First-principles data

1. MgCu2Zn4 (R-3m), (0001) surface, 18.5 Å film: PBEsol+D3(BJ) density of states within about 0.2 eV of the Fermi level 0.280 states/eV per atom